r2SCAN predicts that SrCuN (C2/c, monoclinic) has a valence-band separation Ev1 − Ev2 of 0.00 eV.
r2SCAN predicts that CaNb10O18 (Pc) has a valence-band separation Ev1 − Ev2 of 0.07 eV.
r2SCAN+rVV10 predicts that C8H6ClNO4 (P-1, triclinic) has a valence-band separation Ev1 − Ev2 of 0.01 eV.
r2SCAN+rVV10 gives Li2ZrBr6 (P-31m, trigonal) a valence-band separation Ev1 − Ev2 of 0.02 eV.
r2SCAN predicts that NaLi2Sb3S6 (C2/m, monoclinic) has a valence-band separation Ev1 − Ev2 of 0.36 eV.
r2SCAN gives CsIF4 (I4/mcm, tetragonal) a valence-band separation Ev1 − Ev2 of 0.00 eV.
r2SCAN+rVV10 predicts that CuGaI3Cl (P1, triclinic) has a valence-band separation Ev1 − Ev2 of 0.01 eV.
r2SCAN predicts that BaCa2MoN4 (Pbca, orthorhombic) has a valence-band separation Ev1 − Ev2 of 0.00 eV.